Calculated properties

When the first transition state in the aqueous cleavage of the Si-O bond of SiF2-O in the ring SiF2O(SiH2O)3 (a cluster model of SiO2) by HF2⁻ (3 further explicit waters, etchant at 1 mol/L, associative path; at this point: Si-F forms) is calculated with ωB97M-V/SMD//B3LYP-D4, the Si–O(leaving group) Wiberg bond index is 0.75, the IAO atomic charge at the Si centre is 2.03 e, the intrinsic atomic orbital (IAO) charge of the departing oxygen is -1.01 e and the Wiberg bond order of the Si–F bond being formed is 0.14. We ran ωB97M-V/SMD//B3LYP-D4 on the transition state of the first step in aqueous-phase Si-O cleavage of the SiO$_2$ model compound Si(OH)F$_2$-OSiH$_3$ by F⁻ (6 further explicit waters, etchant at 1 mol/L, associative path; at this point: Si-F forms) and found that its Si–O(leaving group) Wiberg bond index is 0.75, its IAO atomic charge at the Si centre is 2.02 e, its intrinsic atomic orbital (IAO) charge of the departing oxygen is -1.01 e and its Wiberg bond order of the Si–F bond being formed is 0.16. We ran ωB97M-V/SMD//B3LYP-D4 on the first transition state in the aqueous cleavage of the Si-O bond of Si(NH2)3-OSiH3 (a cluster model of silicon oxynitride) by water (3 further explicit waters, in pure water, associative path; at this point: Si-O forms and H transfer) and found that its Si–O(leaving group) Wiberg bond index is 0.59, its IAO atomic charge at the Si centre is 1.75 e, its intrinsic atomic orbital (IAO) charge of the departing oxygen is -1.04 e and its Wiberg bond order of the Si–O bond being formed is 0.33. We ran ωB97M-V/SMD//B3LYP-D4 on the transition state of the first step in aqueous-phase Si-O cleavage of the SiO$_2$ model compound Si(OSiH$_3$)$_2$Cl-OSiH$_3$ by H2O (3 further explicit waters, in pure water, associative path; at this point: Si-O forms) and found that its Si–O(leaving group) Wiberg bond index is 0.72, its IAO atomic charge at the Si centre is 1.76 e, its intrinsic atomic orbital (IAO) charge of the departing oxygen is -1.00 e and its Wiberg bond order of the Si–O bond being formed is 0.18. When the intermediate in the aqueous cleavage of the Si-O bond of Si(OSiH3)2F-OSiH3 (a cluster model of SiO2) by HF2⁻ with NH4⁺ (3 further explicit waters, etchant at 1 mol/L, its parts already together, associative path; at this point: adduct) is calculated with ωB97M-V/SMD//B3LYP-D4, the Si–O(leaving group) Wiberg bond index is 0.70, the IAO atomic charge at the Si centre is 1.93 e and the intrinsic atomic orbital (IAO) charge of the departing oxygen is -1.01 e. We ran ωB97M-V/SMD//B3LYP-D4 on the fifth transition state in the aqueous cleavage of the Si-O bond of Si(OH)3-OB(OH)3⁻ (a cluster model of borosilicate glass) by HF with H3O⁺ (3 further explicit waters, etchant at 1 mol/L, its parts already together, associative path; at this point: Si-O breaks) and found that its Si–O(leaving group) Wiberg bond index is 0.23, its IAO atomic charge at the Si centre is 1.95 e and its intrinsic atomic orbital (IAO) charge of the departing oxygen is -0.74 e. When the first intermediate in the aqueous cleavage of the Si-O bond of Si(NHSiH3)2(OH)-OSiH3 (a cluster model of silicon oxynitride) by acid hydrolysis with H3O⁺ (3 further explicit waters, etchant at 1 mol/L, associative path; at this point: adduct) is calculated with ωB97M-V/SMD//B3LYP-D4, the Si–O(leaving group) Wiberg bond index is 0.66, the IAO atomic charge at the Si centre is 1.81 e and the intrinsic atomic orbital (IAO) charge of the departing oxygen is -1.02 e. When the third transition state in the aqueous cleavage of the Si-O bond of Si(OSi(OH)3)2(OH)-OSi(OH)3 (a cluster model of SiO2) by OH⁻ (3 further explicit waters, etchant at 1 mol/L, associative path; at this point: Si-O breaks) is calculated with ωB97M-V/SMD//B3LYP-D4, the Si–O(leaving group) Wiberg bond index is 0.23, the IAO atomic charge at the Si centre is 1.91 e and the intrinsic atomic orbital (IAO) charge of the departing oxygen is -1.04 e. When the first transition state in the aqueous cleavage of the Si-O bond of Si(OH)3-OH by H2O2 (keeping its O-O bond) (3 further explicit waters, etchant at 1 mol/L, associative path; at this point: Si-O forms and H transfer) is calculated with ωB97M-V/SMD//B3LYP-D4, the Si–O(leaving group) Wiberg bond index is 0.66, the IAO atomic charge at the Si centre is 1.88 e, the intrinsic atomic orbital (IAO) charge of the departing oxygen is -0.88 e and the Wiberg bond order of the Si–O bond being formed is 0.37. We ran ωB97M-V/SMD//B3LYP-D4 on the third transition state in the aqueous cleavage of the Si-O bond of SiF3-OSi(OH)3 (a cluster model of SiO2) by H2PO4⁻ (3 further explicit waters, etchant at 1 mol/L, associative path; at this point: H transfer) and found that its Si–O(leaving group) Wiberg bond index is 0.57, its IAO atomic charge at the Si centre is 1.93 e and its intrinsic atomic orbital (IAO) charge of the departing oxygen is -1.04 e. We ran ωB97M-V/SMD//B3LYP-D4 on the first transition state in the aqueous cleavage of the Si-O bond of SiH2(OH)-OSiH3 (a cluster model of hydrogen silsesquioxane) by water (helped by H3PO4) (3 further explicit waters, etchant at 1 mol/L, associative path; at this point: Si-O forms) and found that its Si–O(leaving group) Wiberg bond index is 0.65, its IAO atomic charge at the Si centre is 1.35 e, its intrinsic atomic orbital (IAO) charge of the departing oxygen is -1.01 e and its Wiberg bond order of the Si–O bond being formed is 0.17.